DFT results

Compound; Space group; Theory; Average electron effective mass [m_e]
InAl3As3Sb; Cm; HISS; 0.12